Formula & Space group & Method & Density of states within about 0.2 eV of the Fermi level [states/eV per atom] \\
\hline
hafnium germanide (HfGe) & Cmcm & vdW-DF-cx & 0.333 \\